Calculated properties

| crystal | space group | functional | result |
|---|---|---|---|
| Ga5 In6 Sn1 | #12 | r2SCAN | DOS at E$_{F}$ with SOC 0.41 per eV per atom |
| MgAuZn2 | Pmmn | r2SCAN | density of states at the Fermi level 0.20 per eV per atom |